formula  symmetry  case  functional  remark  result
Al2O3  R-3c  corundum lattice, stretched along [2-1-10] with full lateral and shear relaxation  r2SCAN  -  tensile Cauchy stress σ at a strain of 1% 4.26 GPa; tensile Cauchy stress σ at a strain of 2.5% 10.5 GPa; tensile Cauchy stress σ at a strain of 5% 20.2 GPa; tensile Cauchy stress σ at a strain of 7.5% 28.5 GPa; tensile Cauchy stress σ at a strain of 10% 35.2 GPa; tensile Cauchy stress σ at a strain of 12.5% 39.6 GPa
ethylenediamine-assisted hydrolysis of the Si–N bond in the silicon nitride cluster model Si(OH)3-N(SiH3)2 in aqueous solution  -  3 additional explicit water molecules, 1 M etchant, associative mechanism  PBE0-D3(BJ)/SMD//B3LYP-D4  this method missed its lab check; in ωB97M-V/SMD it lies below a neighboring minimum, so is no barrier from that side  relative Gibbs energy of TS3 (Si-N scission and H transfer, 25 °C, separated reactants = 0) 54.4 kJ/mol
clean TiN (100) facet  -  (2,4-dimethylpentadienyl)(ethylcyclopentadienyl)ruthenium adsorbed, 1.16 nm² supercell  transition-state theory on rev-vdW-DF2//r2SCAN+rVV10  not checked against measurements  Arrhenius E_des for intact molecular desorption at 250 °C 0.86 eV; log10 of the first-order rate constant for molecular desorption in s⁻¹ at 150 °C 7.6; log10 of the first-order rate constant for molecular desorption in s⁻¹ at 250 °C 9.6; log10 of the first-order rate constant for molecular desorption in s⁻¹ at 350 °C 10.9; log10 of the first-order rate constant for molecular desorption in s⁻¹ at 450 °C 11.8
cyclo[CCHCHCHCH](ad) → CHCHCHCHC(ad) on PtSi(011) (Si-terminated, axes b < a < c)  -  -  optB88-vdW//rev-vdW-DF2  not checked against measurements; the surface itself rearranges  ΔE_rxn (species adsorbed separately) 0.59 eV
RuO3 + F channel of gas-phase RuO3F dissociation  -  -  PBE0-D3(BJ)//ωB97X-D3(BJ)  not checked against measurements  BDE at 0 K 3.09 eV
gas-phase reaction Al(C2H5)2(CH3O) → Al(C2H5)2 + CH3O  -  -  a collision-limit estimate on CCSD(T)//PBE0-D3(BJ) with Lindemann falloff  not checked against measurements  log10(k_max / s⁻¹) at 300 °C in 100 Pa N2, with k_max an upper bound on the rate constant -25.9
low quartz (SiO2)  -  As interstitial, optimal growth conditions for doping, As at 0 eV on a chemical-potential scale where the pure element is 0  r2SCAN with HSE06 band edges  a lower state may be missing; not checked against measurements  defect formation energy ΔH_D,q (q = +1, E_F = E_V) 2.09 eV; defect formation energy ΔH_D,q (q = 0, E_F = E_V) 5.13 eV; defect formation energy ΔH_D,q (q = -1, E_F = E_V) 10.78 eV; defect formation energy ΔH_D,q (q = -2, E_F = E_V) 17.64 eV; formation energy (E_F = E_g/2) 5.13 eV
periclase (MgO)  -  P interstitial  r2SCAN  the guest may have taken a host atom's site; this charge state isn't settled  nearest-neighbour distance d_NN of P (neighbour: Mg), charge -3 2.27 Å
W  Im-3m  interstitial C diffusion, at the top of the highest barrier on the 3D diffusion pathway, 4 W neighboring C  r2SCAN  -  lower C vibrational frequency ħω normal to the jump path in a rigid host lattice 88 meV; higher vibrational energy ħω of C perpendicular to the migration path (host atoms fixed) 88 meV
the gas-phase reaction [Pb(OH)2]2 → 2 Pb(OH)2  -  -  a collision-limit estimate on ωB97M-V//PBE0-D3(BJ)  not checked against measurements  common logarithm of an upper bound on the high-pressure-limit rate constant in s⁻¹ at 200 °C 0.2; common logarithm of an upper bound on the high-pressure-limit rate constant in s⁻¹ at 300 °C 3.4; common logarithm of an upper bound on the high-pressure-limit rate constant in s⁻¹ at 400 °C 5.7
Ne + Fe system (two neutral atoms in free space)  -  lowest electronic state identified  scalar-relativistic r2SCAN  -  HOMO energy at 0.15 Å -5.81 eV; HOMO energy at 0.2 Å -5.72 eV; HOMO energy at 0.25 Å -5.85 eV; HOMO energy at 0.3 Å -6.04 eV; HOMO energy at 0.35 Å -4.86 eV; HOMO energy at 0.4 Å -5.86 eV
Mo adatom on suspended graphene with a V_4 vacancy (a C atom plus its three nearest neighbours)  -  -  HSE06+rVV10 on r2SCAN+rVV10 geometries  the same calculation in r2SCAN+rVV10 missed its lab check  adsorption energy at the most stable site, relative to the isolated atom (positive = bound) 5.03 eV; most favourable site energy, adatom on the perfect sheet taken as zero -4.76 eV
aqueous cleavage of the Ge-Ge bond of Ge(GeH3)(OH)2-GeH3 (a cluster model of germanium) by acid hydrolysis with H3O⁺  -  3 extra explicit H2O, [etchant] = 1 M, direct route, no adduct  B3LYP-D4/C-PCM  this method missed its lab check; probably too high, as the hydronium must stay beside the bond; ωB97M-V's barriers for Ge and SiGe are far above those from measured etch rates  free energy rise between the two structures that determine the ωB97M-V barrier (25 °C) 178.4 kJ/mol
second transition state in the aqueous cleavage of the Si-N bond of Si(NH2)3-NH2 (a cluster model of silicon nitride) by F⁻ with NH4⁺  -  3 further explicit waters, etchant at 1 mol/L, its parts already together, associative path; at this point: Si-N breaks  B3LYP-D4/C-PCM  -  r(Si–N_leaving) 2.791 Å; magnitude of the imaginary wavenumber 79 1/cm
a-InGaZnO (In:Ga:Zn = 3:1:1)  -  11 non-hydroxyl O atoms (those within 4 Å of the defect) at interstitial H (charge -1; as a hydroxyl; nearest metals In at 2.7 Å, In at 2.8 Å, In at 2.9 Å, In at 3.0 Å and Zn at 3.1 Å)  r2SCAN  not checked against measurements; a learned potential made the glass; metals trap two of the electrons, and in HSE06 such forms are almost never as stable as charge +1; includes a lasting rearrangement of the glass; without the cell's charged background, about 0.2 eV higher per unit of positive charge  average initial-state O 1s core-level binding energy shift relative to the same atoms in the defect-free structure -0.06 eV
gas-phase bond cleavage in InF2Cl⁻ yielding InF2 + Cl⁻  -  -  ωB97M-V//ωB97X-D3(BJ)  not checked against measurements  0 K dissociation energy 2.47 eV
an extra Mg atom in amorphous Si2N2O  -  charge 0, mean over cells  r2SCAN+rVV10 on r2SCAN geometries  not checked against measurements; a learned potential made the glass; a lower path may be missing; the guest binds to a flaw of the glass in some cells  migration barrier over 10 Å from the lowest-energy site 3.26 eV
NaTaO3 perovskite  -  (001) film, +1% epitaxial strain, P21/m structure, pseudocubic cell with a ≤ b  LDA  the same calculation in r2SCAN+rVV10 missed its lab check; r2SCAN+rVV10 missed a lab check of how strain shifts anatase's soft mode; the soft mode is very sensitive to the pseudopotentials  soft-mode frequency ω_s in the a direction 83 1/cm; polar soft-mode frequency ω_SM along b 65 1/cm; frequency of the c-polarised soft phonon 108 1/cm; soft-mode fraction of the ionic dielectric tensor component ε_ion,aa 0.87; Δε_soft/ε_ion along b 0.91; soft-mode dielectric strength normalised to the sum over all polar phonons (E ∥ c) 0.48
Ti(N(CH3)2)4 adsorbed on Si-terminated C54-TiSi2(111) precovered with 8.8 Cl per nm²  -  surface cell area 1.82 nm²  rev-vdW-DF2  the surface itself rearranges; an adsorbed state may be short-lived; only a state on top of the layer, and a chemisorbed one may have been missed; may include a further rebuilding of the surface  q_Bader(ads) 0.35 e; work function change upon adsorption, ΔΦ -0.85 eV; upper end of the adsorbate's harmonic vibrational spectrum 3020 1/cm
SiH3F adspecies on the Si termination of CoSi2(111)  -  -  RPBE//rev-vdW-DF2  the same calculation in rev-vdW-DF2 missed its lab check  E_ads (negative if bound) 0.09 eV; formation energy relative to HF(g), SiH4(g) and H2(g) -0.89 eV
MoS2 monolayer  -  one impact of a neutral 25 eV Ar atom, normal impact on a slab at 0 K, aimed 0.1 Å off center in the widest gap between top atoms, with top S atoms 1.73 and 1.87 Å off the incident axis, signed depth from the topmost host atom, negative outward  r2SCAN molecular dynamics  one trajectory, not a mean  slab KE at t = 1.2 fs 0.00 eV; slab KE at t = 7.1 fs 0.00 eV; slab KE at t = 13.1 fs 0.01 eV; slab KE at t = 19.3 fs 0.20 eV; slab KE at t = 26.5 fs 1.67 eV; slab KE at t = 39.1 fs 4.79 eV
amorphous In-Zn oxide (In:Zn = 2:1)  -  O atom (bonded to 3 In and 1 Zn; 3.23 Å from the defect) at an O vacancy holding two H (charge +2; as one H on metal and a hydroxyl; the missing O was bonded to 4 In; nearest metals In at 2.1 Å, In at 2.2 Å, In at 2.7 Å, In at 3.1 Å and In at 3.5 Å)  r2SCAN  not checked against measurements; a learned potential made the glass; without the cell's charged background, about 0.2 eV higher per unit of positive charge; with the core hole its sign may differ  initial-state O 1s core-level binding energy shift relative to the O average in the defect-free film -0.08 eV; initial-state O 1s core-level shift (CLS) from the same atom's binding energy in the pristine structure 0.07 eV
a single Mo adatom on Ta(110) with Zr in a quarter of its top layer  -  -  transition-state theory on PBEsol with r2SCAN+rVV10's prefactor  not checked against measurements; the added element's arrangement is assumed  jump rate per path along the easiest diffusion direction at 25 °C 2.2e-11 s⁻¹; jump rate per path along the easiest diffusion direction at 100 °C 1.1e-06 s⁻¹; jump rate per path along the easiest diffusion direction at 250 °C 0.25 s⁻¹; jump rate per path along the easiest diffusion direction at 400 °C 230 s⁻¹
one adsorbed Cu atom at an A-type step (square, {100}-like step face) on Cu(111)  -  -  transition-state theory on r2SCAN+rVV10  this method missed its lab check on barriers  single-path hop rate of a step-attached adatom along the step foot at 25 °C 5.3e+06 s⁻¹; single-path hop rate of a step-attached adatom along the step foot at 100 °C 8e+07 s⁻¹; single-path hop rate of a step-attached adatom along the step foot at 250 °C 1.8e+09 s⁻¹; single-path hop rate of a step-attached adatom along the step foot at 400 °C 9.9e+09 s⁻¹
amorphous InGaZnO4  -  In atom (neighbours O at 2.15, 2.17, 2.18, 2.21, 2.23 and 2.24 Å; nearest metal Zn at 3.07 Å; 6.02 Å from the defect) at an O vacancy holding one H (charge 0; as H on metal; the missing O was bonded to 2 In, 1 Ga and 1 Zn; nearest metals Ga at 2.1 Å, In at 2.2 Å, Zn at 2.3 Å, In at 2.3 Å and Zn at 3.3 Å)  HSE06 on r2SCAN geometries  a learned potential made the glass; the structure isn't a minimum in HSE06; it may ionize in a larger cell; this form is never the stable one in HSE06  s contribution to the local spin moment in the PAW sphere 0.003 electrons; p spin population ρ_p inside the atom's PAW sphere 0.001 electrons; d component of the site-projected spin magnetisation (PAW sphere) 0.000 electrons
bare rutile TiO2(110)  -  etch step CH2F2(g) → CH2F (on 1 O and 1 Ti) + F (on 1 Ti) (CH2F2 breaking its C-F bond), 1.15 nm² cell  rev-vdW-DF2//r2SCAN+rVV10  not checked against measurements; sensitive to the slab's thickness  activation barrier relative to the adsorbed state 1.43 eV; energy of the TS referenced to the separated reactants 0.82 eV; reverse activation barrier, E_a,rev 2.59 eV; E_a,overall (largest rise from any state to a later one) 1.43 eV
Zr-substituted perovskite SrTiO3 (1 Zr on Ti sites per 8 formula units)  -  stress-free, space group R3, pseudocubic axes a ≤ b ≤ c  PBEsol  not checked against measurements; the cell is polar, so this may be a frozen ferroelectric's response; omits the quantum motion that keeps real SrTiO3 non-polar; includes local shifts around the defects  ionic polarization P_ion (nominal charges) 18.0 μC cm⁻²
otherwise clean Si(001)-2×1  -  reaction SiCl2* → SiCl* + Cl* (decomposition of an adsorbed fragment; the group's Cl moves to a surface Si atom that is two bonds from its site) bridging the two atoms of one dimer (Si and Si), 2.36 nm² cell  r2SCAN+rVV10  -  d(Cl–Si) at the TS (bond formed) 2.25 Å; d(Si–Cl) at the TS (bond cleaved) 2.57 Å; lower bound on the imaginary frequency of the transition state 94 1/cm
Ga2O3 (amorphous)  -  O atom (bonded to 3 Ga; 3.84 Å from the defect) at interstitial H (charge -1; as a hydroxyl; nearest metals Ga at 2.4 Å, Ga at 2.7 Å, Ga at 3.6 Å, Ga at 3.7 Å and Ga at 3.7 Å)  r2SCAN  not checked against measurements; a learned potential made the glass; metals trap two of the electrons, and in HSE06 such forms are almost never as stable as charge +1; without the cell's charged background, about 0.2 eV higher per unit of positive charge; with the core hole its sign may differ  initial-state O 1s core-level binding energy shift relative to the O average in the defect-free film -0.19 eV; initial-state O 1s core-level shift (CLS) from the same atom's binding energy in the pristine structure 0.04 eV
monoclinic (P21/c) ZrO2 with Sc on 6.25% of the cation sites and compensating vacancies on 1.56% of the O sites  -  stress-free, one quasi-random Zr30Sc2O63 cell  r2SCAN+rVV10  not checked against measurements  VRH bulk modulus 182 GPa; VRH shear modulus 90 GPa
In2O3 (amorphous)  -  O atom (bonded to 4 In at 2.08 to 2.56 Å), defect-free, melt-quenched sample 1  HSE06 on r2SCAN geometries  such values missed their lab check; a learned potential made the glass  ¹⁷O quadrupole coupling constant (C_Q) 3.14 MHz
fragmentation of gaseous AlF2I⁺ to AlF2⁺ and a neutral I atom  -  -  ωB97M-V//ωB97X-D3(BJ)  not checked against measurements  0 K dissociation energy 1.91 eV